Calculated properties

crystal  case  functional  remark  result
pristine Ru(0001)  reaction Hf(MeCp)2Me(OMe) → C14H19HfO* + H* (by C-H scission; Hf(MeCp)2Me(OMe) = methoxo(methyl)bis(methylcyclopentadienyl)hafnium) at a full inhibitor layer of pyridine (bound by pyridine → pyridine*; 2.5 per nm²), less one molecule per cell,, surface cell area 1.57 nm²  rev-vdW-DF2//r2SCAN+rVV10  not checked against measurements  energy of the adsorbed products relative to the separated reactants -1.71 eV
decomposition of adsorbed Mo(CO)(NO) to adsorbed Mo(NO) and adsorbed CO on the Mo(111) surface  -  optB88-vdW//rev-vdW-DF2  this method puts whole depositions too far uphill  energy change of the surface reaction, each species adsorbed on its own 0.24 eV
non-crystalline SiO<sub>2</sub> with 4.1 surface OH groups per square nanometer  reaction O-H* + Ru(EtCp)(NC4H4) → O-Ru(EtCp)* + pyrrole (Ru(EtCp)(NC4H4) = (ethylcyclopentadienyl)(pyrrolyl)ruthenium) at a full inhibitor layer of acetic acid (bound by AcOH + OH* → C2H3O2* + H2O; 3.4 per nm²), surface cell area 1.45 nm²  optB88-vdW//r2SCAN+rVV10  not checked against measurements; one patch of a glass that a learned potential made; the separated products may be too high; the slab has a lower form  ΔE<sub>rxn</sub> (separated reactants → separated products) 0.66 eV
reaction Rh(acac)2* + O* → Rh(acac)* + CH3C(O)2CHC(CH3)O* on Rh(111)  acac: acetylacetonate  RPBE//rev-vdW-DF2  this method puts whole depositions too far uphill  energy change of the surface reaction, each species adsorbed on its own 0.95 eV
elementary step *MoF<sub>4</sub> → *MoF<sub>3</sub> + *F on tetragonal-phase MoSi<sub>2</sub>(110) with mixed Mo/Si termination  -  rev-vdW-DF2  this method puts whole depositions too far uphill  energy change of the surface reaction, each species adsorbed on its own 0.12 eV